Calculated properties

Formula  Space group  Case  Functional  Remark  Energy per atom referenced to the Pmc21 atomic arrangement [meV/atom]
MgCdTe2  P1  Cm order with 58% unlike pairs  SevenNet-0+D3(BJ) (machine-learned potential)  -  -0.238
TiNbCo2Cu  Ama2  -  r2SCAN+rVV10  doubtful: it includes the strain energy of another functional's geometry  -2.584
ordered Mg₀.₅Cd₀.₅S  Pmn2₁, orthorhombic  -  DFT-LDA  doubtful: it includes the strain energy of another functional's geometry  0.073
SnPbGe₂  Cc, monoclinic  -  BEEF-vdW  doubtful: it includes the strain energy of another functional's geometry  2.337
In2AsSb  Cm  -  HSE12s  doubtful: it includes the strain energy of another functional's geometry  10.12